DFT results

When a tungsten-for-iridium substitution in B2 IrAl (substituted fraction x = 1/16) is calculated with DFT (PBEsol) (remark: doubtful: a missing or small moment may come from starting with too little spin, or none), the substitution energy is 2.41 eV.
When Al substituting for Ga in Mg2PdGa3 (space group P63/mmc) (1 in 18) is calculated with HSE06 hybrid DFT, the substitution energy is -0.13 eV.